DFT results

1. tetragonal TiCo$_4$Al$_3$ (No. 139), (101) slab: DFT (r2SCAN) surface energy γ 2.68 J/m^2
2. tetragonal PaP$_2$ (No. 129): r²SCAN+rVV10 photon-energy span of the hyperbolic band 0.10 eV, metric chroma (C*) 3, CIELAB L* 78, a* (+ red, − green) -1, b* -2, lowest of the three principal plasma energies 1.76 eV
3. tetragonal AgCdAlTe$_3$ (No. 122): r²SCAN+rVV10 volume per atom 31.6 Å3/atom
4. orthorhombic Sr$_3$Bi$_2$O (No. 55): DFT (r2SCAN) shear modulus G 21 GPa, tensile modulus 52 GPa
5. tetragonal Rh$_8$Ir (No. 139): DFT (r2SCAN) ρ$_{calc}$ 13.60 g cm⁻³, energy above the convex hull of competing phases 0 meV per atom, E$_{coh}$ per atom 5.61 eV per atom, electronic DOS g(E$_F$) 1.11 per eV per atom
6. rock-salt MnO (Fm-3m): r²SCAN+U maximum local magnetic moment 4.25 Bohr magnetons, saturation magnetization 0.00 T, FM stabilisation energy against the most favourable competing order -71 meV per magnetic atom [experimental value: ordered moment = 4.58 μB (for Mn)]
7. trigonal TlPt$_2$Se$_3$ (No. 164): hybrid DFT (HSE06) theoretical VBM–CBM gap 0.99 eV
8. orthorhombic YSiH (No. 63), (131) slab: DFT (r2SCAN) workfunction 3.28 eV